Calculated properties

CoLi7 (Fm-3m); r2SCAN meta-GGA (remark: not the ground state; doubtful; without LO-TO splitting); top zone-centre optical mode 412 1/cm
discandium carbide (P-3m1); r2SCAN meta-GGA; a-axis length 3.323 Å; lattice parameter c 5.661 Å; mass density 3.127 g/cm^3; mean nearest-neighbour (NN) spacing 2.279 Å; shortest Sc nearest-neighbour distance 2.279 Å; d_max from Sc to its first coordination shell 2.279 Å
Rb2SnBr2I2 (I4/mmm); r2SCAN meta-GGA; elastic constant C13 5.82 GPa; elastic constant C33 26.25 GPa; elastic constant C44 3.06 GPa; Voigt-Reuss-Hill Poisson ratio ν_VRH 0.316; polycrystalline P-wave velocity 2.467 km s⁻¹; aggregate shear-wave velocity VS 1.280 km s⁻¹
Ti2ScN3 (P-3m1); r2SCAN meta-GGA; electronic density of states near the Fermi level (within about 0.2 eV) 0.320 states/eV per atom